DFT-r2SCAN gives Cs2K2ZnBi2 (R-3m, rhombohedral) an incompressibility of 11 GPa.

PET-MAD-S 1.6 (machine-learned potential) gives Sr2Ca6Ir (Fm-3m, cubic) an incompressibility of 20 GPa.

DFT-PBEsol gives ordered Sr2.5Ca0.5Sn5 (Amm2, orthorhombic) an incompressibility of 37 GPa.

EAM (force field) predicts that FeCoPt2 (I4/mmm, tetragonal) has an incompressibility of 224 GPa.

SevenNet-l3i5 (machine-learned potential) gives BeZn3SeTe3 (Cm, monoclinic) an incompressibility of 47 GPa.

MACE-MPA-0 (machine-learned potential) gives In8PAs7 (R3m) an incompressibility of 55 GPa.

SevenNet-l3i5+D3(BJ) (machine-learned potential) predicts that SrGeOSe2 (P2_12_12_1, orthorhombic) has an incompressibility of 22 GPa.

SevenNet-l3i5 (machine-learned potential) predicts that AuAl8 (I4/mmm, tetragonal) has an incompressibility of 78 GPa.